With DFT (r2SCAN), we obtain for Ga2ZnN (Cmcm) a density of 6.756 g/cm3, an average nearest-neighbor distance ⟨dNN⟩ of 2.164 Å, a unit-cell parameter a of 3.012 Å, a b-axis length of 15.05 Å, a length of lattice vector c of 4.748 Å and an average first-shell bond length around the Ga site of 2.221 Å. Calculations on ordered TiMnIrGa0.5Al0.5 (No. 115) with DFT (PBEsol) yield a density of 10.75 g/cm3, an average nearest-neighbor distance ⟨dNN⟩ of 2.577 Å, a unit-cell parameter a of 4.216 Å, a length of lattice vector c of 5.967 Å and a mean Ir-site bond distance (CN = 8) of 2.583 Å. With DFT (r2SCAN), we obtain for InPbPt (No. 129) a density of 12.02 g/cm3, an average nearest-neighbor distance ⟨dNN⟩ of 2.829 Å, a unit-cell parameter a of 4.661 Å, a length of lattice vector c of 6.577 Å and a mean Pb-site bond distance (CN = 4) of 2.930 Å. Calculations on Al5As5SeY (No. 1) with DFT (r2SCAN) yield a density of 4.786 g/cm3, an average nearest-neighbor distance ⟨dNN⟩ of 2.597 Å, a unit-cell parameter a of 6.593 Å, a b-axis length of 6.596 Å, a length of lattice vector c of 6.618 Å and a mean Y-site bond distance (CN = 6) of 2.844 Å. Calculations on Li6Ta7 (No. 166) with DFT (r2SCAN) yield a density of 10.40 g/cm3, an average nearest-neighbor distance ⟨dNN⟩ of 2.554 Å, a unit-cell parameter a of 4.846 Å, a length of lattice vector c of 30.82 Å and a mean Li-site bond distance (CN = 12) of 2.808 Å. Calculations on NaZnAs (P63/mmc) with hybrid DFT (HSE06) yield a density of 4.099 g/cm3, an average nearest-neighbor distance ⟨dNN⟩ of 2.695 Å, a unit-cell parameter a of 4.181 Å, a length of lattice vector c of 8.740 Å and a mean Na-site bond distance (CN = 12) of 3.256 Å. Calculations on Al2Ga6N5Sb3 (No. 160) with DFT (r2SCAN) yield a density of 5.513 g/cm3, an average nearest-neighbor distance ⟨dNN⟩ of 2.073 Å, a unit-cell parameter a of 3.165 Å, a length of lattice vector c of 94.54 Å and a mean N-site bond distance (CN = 4) of 1.946 Å. With hybrid DFT (HSE06), we obtain for ordered Zr0.75Ti0.25Se2 (No. 71) a density of 5.173 g/cm3, an average nearest-neighbor distance ⟨dNN⟩ of 2.577 Å, a unit-cell parameter a of 8.988 Å, a b-axis length of 9.039 Å and a length of lattice vector c of 15.07 Å. With DFT (r2SCAN), we obtain for Pt2Ni2AgRu3 (P1) a density of 13.98 g/cm3, an average nearest-neighbor distance ⟨dNN⟩ of 2.564 Å, a unit-cell parameter a of 5.450 Å, a b-axis length of 5.451 Å and a length of lattice vector c of 7.833 Å. Calculations on Au2F6Ti (No. 162) with DFT (PBEsol) yield a density of 7.457 g/cm3, an average nearest-neighbor distance ⟨dNN⟩ of 2.019 Å, a unit-cell parameter a of 4.926 Å, a length of lattice vector c of 5.889 Å and a mean Au-site bond distance (CN = 6) of 2.506 Å. With DFT (PBEsol), we obtain for Co (I4/mmm) (remark: doubtful) a density of 9.162 g/cm3. Experimentally, Co (hexagonal, P63/mmc) has a density of 8.9 g/cm³ (298 K). Calculations on CS2 (Pnma) with HSE06+D3 yield a density of 1.417 g/cm3, an average nearest-neighbor distance ⟨dNN⟩ of 1.542 Å, a unit-cell parameter a of 8.958 Å, a b-axis length of 6.862 Å, a length of lattice vector c of 5.807 Å and an average first-shell bond length around the S site of 1.542 Å. When CS2 (Cmce) is measured, the density is 1.554 g/cm³. Calculations on CoFe10Pd (No. 2) with DFT (r2SCAN) yield a density of 8.335 g/cm3, an average nearest-neighbor distance ⟨dNN⟩ of 2.464 Å, a unit-cell parameter a of 4.795 Å, a b-axis length of 5.775 Å, a length of lattice vector c of 6.280 Å and a mean Pd-site bond distance (CN = 8) of 2.545 Å. With r²SCAN+D3(BJ), we obtain for F3Kr (No. 14) a density of 3.601 g/cm3, an average nearest-neighbor distance ⟨dNN⟩ of 1.881 Å, a unit-cell parameter a of 6.099 Å, a b-axis length of 7.146 Å, a length of lattice vector c of 5.961 Å and a β (conventional cell) of 91.72 degrees. With rev-vdW-DF2, we obtain for Mo2Se4SnTe2 (No. 156) a density of 6.682 g/cm3, an average nearest-neighbor distance ⟨dNN⟩ of 2.682 Å, a unit-cell parameter a of 3.528 Å, a length of lattice vector c of 20.33 Å and a mean Sn-site bond distance (CN = 6) of 2.721 Å. With DFT (r2SCAN), we obtain for AgCdY10 (No. 47) a density of 5.012 g/cm3 and an average nearest-neighbor distance ⟨dNN⟩ of 3.376 Å. With DFT (r2SCAN), we obtain for NbO4Zr (No. 47) a density of 5.541 g/cm3, an average nearest-neighbor distance ⟨dNN⟩ of 2.056 Å, a unit-cell parameter a of 3.142 Å, a b-axis length of 6.872 Å, a length of lattice vector c of 6.887 Å and a mean Nb-site bond distance (CN = 6) of 2.071 Å. Calculations on FeRu2 (No. 139) with DFT (PBEsol) yield a density of 11.41 g/cm3, an average nearest-neighbor distance ⟨dNN⟩ of 2.555 Å, a unit-cell parameter a of 2.644 Å, a length of lattice vector c of 10.75 Å and a mean Ru-site bond distance (CN = 12) of 2.619 Å. Calculations on CsKCa2As2 (P4mm) with hybrid DFT (HSE06) yield a density of 3.121 g/cm3, an average nearest-neighbor distance ⟨dNN⟩ of 3.165 Å, a unit-cell parameter a of 5.163 Å, a length of lattice vector c of 8.025 Å and a mean As-site bond distance (CN = 4) of 2.973 Å. Calculations on murdochite-type Mg6MnO8 (-0.5% [001] uniaxial strain) with DFT (PBEsol) yield a density of 3.740 g/cm3, an average nearest-neighbor distance ⟨dNN⟩ of 2.003 Å, a distance from oxygen to the closest atom in its first coordination shell of 1.909 Å, a longest O bond length in the first coordination shell of 2.102 Å and a mean transverse normal strain of 0.119 %. Calculations on F6NiTa (No. 225) with DFT (r2SCAN) yield a density of 4.569 g/cm3, an average nearest-neighbor distance ⟨dNN⟩ of 1.961 Å, a unit-cell parameter a of 8.011 Å and a mean Ni-site bond distance (CN = 6) of 2.059 Å. Calculations on Cu2ZnO4 (I41/a) with DFT (r2SCAN) yield a density of 6.270 g/cm3, an average nearest-neighbor distance ⟨dNN⟩ of 1.872 Å, a unit-cell parameter a of 5.348 Å, a length of lattice vector c of 9.500 Å and a mean Cu-site bond distance (CN = 4) of 1.835 Å. Calculations on InAlAs2 (P3m1) with DFT (PBEsol) yield a density of 4.753 g/cm3, an average nearest-neighbor distance ⟨dNN⟩ of 2.518 Å, a unit-cell parameter a of 4.149 Å, a length of lattice vector c of 13.67 Å and a mean As-site bond distance (CN = 4) of 2.550 Å. With DFT (PBEsol), we obtain for EuIn2 (No. 74) a density of 7.899 g/cm3, an average nearest-neighbor distance ⟨dNN⟩ of 3.041 Å, a unit-cell parameter a of 4.952 Å, a b-axis length of 7.580 Å, a length of lattice vector c of 8.550 Å and a mean In-site bond distance (CN = 3) of 2.881 Å.